Computed values

[r2SCAN+rVV10] monoclinic EuN2H6Br2 (space group #12): ΔE to next VB (same spin) = 0.05 eV